clean (111) surface of germanium in its 2×2 adatom reconstruction, reaction PH2C(CH3)3(g) → PH2* + C(CH3)3* (dissociative adsorption; PH2 goes to the Ge rest atom and C(CH3)3 to the Ge adatom) at an adatom and the nearest rest atom (bare Ge and bare Ge), 1.66 nm² cell
functional: rev-vdW-DF2//r2SCAN+rVV10
remark: r2SCAN+rVV10 missed its lab check on barriers; other bonds change too
activation energy for the back reaction: 1.61 eV